TaN (P-6m2), interstitial F, most stable site, F next to 3 Ta and 6 N, F taken from HF with release of H2 by r2SCAN+rVV10 on rescaled r2SCAN geometries (remark: not checked against measurements) → solution energy (without zero-point energy) 3.63 eV, solution energy (with zero-point energy from r2SCAN) 3.63 eV
WSi2 (I4/mmm), Ag on Si's site by PBEsol on r2SCAN geometries (remark: not checked against measurements; may not be converged with the cell's size) → solution energy (against bulk Ag and bulk Si) 2.70 eV
H-free amorphous silicon oxycarbide with 9 at.% C (Si42C10O64 model), one CH4 molecule, at one cell's lowest site, centred 3.49 Å from the nearest atom of the undisturbed glass, closest contact H to O 2.76 Å by r2SCAN+rVV10 (remark: not checked against measurements; the glass is a bond-switching model) → solution energy (from the free gas, negative if bound) -0.36 eV, zero-point correction to the solution energy 0.03 eV
an extra Ir atom in amorphous Ru50Zr50, relaxed from the largest voids, mean over sites by RPBE on r2SCAN geometries (remark: not checked against measurements; a learned potential made the glass) → solution energy (against bulk Ir) -0.86 eV, solution energy at the easiest hop's saddle (against bulk Ir) 0.19 eV
Ta2N (P-31m, trigonal), V_N–O complex, the lowest of the inequivalent N sites, O next to 6 Ta, including the vacancy's formation, O taken from O2 gas, removed N referred to the pure element by r2SCAN (remark: not checked against measurements) → solution energy (without zero-point energy) -0.31 eV, solution energy (with zero-point energy) -0.28 eV
an extra Zn atom in amorphous Al2SiO5, charge +1, Fermi level at mid-gap, mean over cells' lowest sites by r2SCAN+rVV10 on r2SCAN geometries (remark: not checked against measurements; a learned potential made the glass) → solution energy (against bulk Zn) 1.34 eV, solution energy (against a free Zn atom) -0.34 eV
an extra Au atom in amorphous As2Se3, charge 0, mean over cells' lowest sites by HSE06 on r2SCAN geometries (remark: not checked against measurements; a learned potential made the glass; the guest binds to a flaw of the glass in some cells; charge or spin leaves the guest in some cells) → solution energy (against a free Au atom) -2.34 eV
HfC (Fm-3m, cubic), V_Hf–H complex, H next to 5 Hf, host C displaced off the lattice sites, including the vacancy's formation, H taken from H2 gas, removed Hf referred to the pure element by RPBE on rescaled r2SCAN geometries (remark: not checked against measurements) → solution energy (without zero-point energy) 7.28 eV, solution energy (with zero-point energy from r2SCAN) 7.30 eV
added Cu atom in a-ZnSnO3, charge +2, Fermi level at mid-gap, mean over cells' lowest sites by DD-PBE0 on r2SCAN geometries (remark: not checked against measurements; a learned potential made the glass) → solution energy (against a free Cu atom) -4.42 eV
non-crystalline SiO2 of normal mass density from a bond-switching simulation, one CO2 molecule, at one cell's lowest site, centred 2.98 Å from the nearest atom of the undisturbed glass, closest contact O to O 2.85 Å by r2SCAN on r2SCAN+rVV10 geometries (remark: not checked against measurements; the glass is a bond-switching model) → solution energy (from the free gas, negative if bound) -0.15 eV
TiC (Fm-3m, cubic), copper substituting for titanium (CuTi), rich limits set by the pure elements or spontaneous vacancies, ignoring other compounds by r2SCAN (remark: not checked against measurements) → solution energy (Ti-rich, Cu from bulk Cu) 5.31 eV, solution energy (C-rich, Cu from bulk Cu) 4.51 eV
added Be atom in a-InGaZnO4, charge +2, Fermi level at mid-gap, mean over cells' lowest sites by HSE06 on r2SCAN geometries (remark: not checked against measurements; a learned potential made the glass) → solution energy (against a free Be atom) -9.38 eV